{"formula": "GeSb2SeTe3", "case": "neutral antisite Te on the Se sublattice (TeSe) in a sheet, 28-atom cell", "xc": "LDA", "height between the outermost atoms [Å]": 10.82, "mean outward shift of the defect site's first shell of neighbours [Å]": 0.090, "largest shift of a host atom [Å]": 0.169}
{"formula": "Sb2SeTe2", "case": "substitutional As impurity at the Te site (AsTe) (6-fold site) in a sheet, 7.14% As", "xc": "PBEsol", "height between the outermost atoms [Å]": 7.267, "mean distance from the doped site to its 6 nearest neighbours [Å]": 2.945, "change in area per atom [%]": -0.796}
{"formula": "Ta2PdS4Se2", "case": "substitutional As impurity at the Se site (AsSe) (10-fold site) in a sheet, 25% As", "xc": "PBEsol", "height between the outermost atoms [Å]": 3.974, "mean distance from the doped site to its 10 nearest neighbours [Å]": 2.944, "change in area per atom [%]": 0.086}
{"formula": "GaTe (gallium telluride)", "case": "neutral vacancy on the Ga sublattice (VGa) in a sheet, 36-atom cell", "xc": "PBEsol", "height between the outermost atoms [Å]": 5.152, "mean outward shift of the defect site's first shell of neighbours [Å]": -0.652, "largest shift of a host atom [Å]": 1.628}
{"formula": "Bi2Te3 (bismuth telluride)", "case": "neutral vacancy on the Bi sublattice (VBi) in a sheet, 35-atom cell", "xc": "PBEsol", "height between the outermost atoms [Å]": 7.491, "mean outward shift of the defect site's first shell of neighbours [Å]": -0.363, "largest shift of a host atom [Å]": 0.690}
{"formula": "YLaTe6", "case": "neutral vacancy on the Te sublattice (VTe) (next to 4 Te and 2 Y) in a sheet, 32-atom cell", "xc": "PBEsol", "height between the outermost atoms [Å]": 9.283, "mean outward shift of the defect site's first shell of neighbours [Å]": 0.015, "largest shift of a host atom [Å]": 0.110}
{"formula": "Sb4S3Te3", "case": "neutral vacancy on the S sublattice (VS) (3-fold site) in a sheet, 20-atom cell", "xc": "PBE", "height between the outermost atoms [Å]": 7.150, "mean outward shift of the defect site's first shell of neighbours [Å]": -0.055, "largest shift of a host atom [Å]": 0.250}
{"formula": "Ga2TeSe", "case": "Sb substituting for Te in a sheet, under +0.5% of biaxial strain in its plane, 11.1% Sb", "xc": "PBE", "height between the outermost atoms [Å]": 5.177, "mean distance from the doped site to its 3 nearest neighbours [Å]": 2.677, "change in area per atom [%]": 0.000}